According to HISS, the monoclinic K3BP2(110) surface (C2/c) (slab thickness = 12.3 Å) has a calculated smallest direct gap of 2.267 eV.

According to rVV10, a two-dimensional structure of monoclinic Al2Se5 (C2/m) (1 layer thick) has a calculated smallest direct gap of 1.533 eV.

According to r2SCAN+D3(BJ)-ATM, the monoclinic Ba2ThCu2Se5(010) surface (C2/m) (slab thickness = 6.3 Å) has a calculated smallest direct gap of 0.368 eV.

According to HISS, rhombohedral RbLi2YCl6 (R-3) has a calculated smallest direct gap of 7.497 eV and a harmonic average of the effective mass of holes over crystal directions of 1.585 m_e.